DFT results

According to PET-OMat-S (machine-learned potential), Cd2Hg2SeTe3 in P3m1 has a ΔEf of -0.3 eV/atom.
At the SevenNet-l3i5 (machine-learned potential) level, a neutral vacant La site in LaTeCl in Pnma (24 atoms per supercell, pure elements as reference) shows a defect formation enthalpy ΔHf of 5.3 eV.
At the LDA level, Al on the Si site (site 2 of 4) in SiO2 (silicon(IV) oxide) in C2 (doped with 25% aluminum) shows a net spin magnetisation per cell of 1 μ_B and a maximum local spin moment of 0.159 μ_B.
At the PBE level, Fe in I4/mmm (under -1% of biaxial strain in the (001) plane) shows a cell length a of 2.395 angstrom and a cell parameter along the c axis of 3.709 angstrom.
At the PBE level, a neutral vacant C site in SiC (carborundum) in I-4m2 (-1.2% biaxial (001) strain, 32-atom supercell, Si-rich conditions) shows a defect formation enthalpy ΔHf of 3.5 eV.
At the PBE level, Mg2SiGeO6 in Cm shows a density of 4.090 g cm⁻³, an average nearest-neighbour interatomic distance of 1.829 angstrom, a cell length a of 11.03 angstrom, a length of lattice vector b of 2.911 angstrom, a cell parameter along the c axis of 6.437 angstrom and a lattice parameter β (conventional cell) of 105.5 °.
At the PBEsol+D3(BJ) level, the (110) surface of chalcopyrite MgSnAs2 in I-42d (6.5 Å thick) (remark: doubtful: it includes the strain energy of another functional's geometry) shows a surface energy per unit area of 0.9 J m-2.
According to LDA, the Co-Al compound Co3Al8 in C2/m has an electronic DOS in a window of about ±0.4 eV centered on the Fermi energy of 0.421 states/eV per atom.
At the HSE06@PBE level, the (11-20) surface of Ca2NI in R-3m (7.5 Å thick) shows an electron affinity of 1.8 eV.
At the HSE06@PBE level, a (110) film of LiZnP (about 8 Å thick) shows an electron affinity of 2.5 eV.
According to PBEsol, the (010) surface of iridium silver telluride (IrAgTe4) in P2_1/c (13.2 Å thick) has a computed Eg of 0.0 eV.
At the vdW-DF-cx level, a neutral vacant P site (site 6 of 6) in gallium aluminum phosphide (GaAlP2) in P3m1 (periodic cell with 36 atoms) (remark: doubtful) shows a net spin magnetisation per cell of 0.250 μ_B and a maximum local spin moment of 0.050 μ_B.